| compound | space group | system | functional | remark | result |
|---|---|---|---|---|---|
| rhombohedral Ga4C3 | R-3m, No. 166 | (11-20) surface, film 6.7 angstroms in thickness | PET-OMAD-S (machine-learned potential) | - | surface energy 1.4 J/m2 |
| orthorhombic HfWO4 | Cmmm, No. 65 | (010) surface, film 10.4 angstroms in thickness | LDA | doubtful: it includes the strain energy of another functional's geometry | surface energy 1.2 J/m2 |
| fergusonite yttrium niobate | C2/c, No. 15 | - | r²SCAN | - | minimum interatomic distance 1.854 angstrom |
| orthorhombic Ge2ScSb3Se4Te4 | C222, No. 21 | - | PET-OMat-S (machine-learned potential) | doubtful: the cell and its end members may not have kept one structure | alloy formation enthalpy from the I-4m2 parent compounds GeSc2Se2Te2 and GeSb2Se2Te2 15.52 meV atom⁻¹ |